Calculated properties

[GGA-PBE] rhodium metal (Rh) (Fm-3m), (001)-oriented surface, t_film = 7.7 Å: calculated E_gap = 0.0 eV; vs measured: bulk Rh (Fm-3m): band gap 0 eV (a metal, no gap)